PuCuBaSe<sub>3</sub> (Cmcm) by r2SCAN+rVV10 -> electron effective mass m<sub>e</sub>* along the c direction 2.4 m_e, electron m* (∥ a) 9.7 m_e
NpYRb<sub>2</sub>Te<sub>4</sub> (P2/m) by r2SCAN+rVV10 -> conduction-band effective mass along b 0.53 m_e, electron m* (∥ a) 0.55 m_e, conduction-band effective mass normal to the (001) plane 0.78 m_e